Sr<sub>3</sub>Al<sub>2</sub>As<sub>3</sub>P [C2] was studied in HSE06 (remark: doubtful: it includes the strain energy of another functional's geometry), where its mixing energy relative to Sr<sub>3</sub>Al<sub>2</sub>P<sub>4</sub> and Sr<sub>3</sub>Al<sub>2</sub>As<sub>4</sub> in the C2/c structure equals -6.762 meV/atom.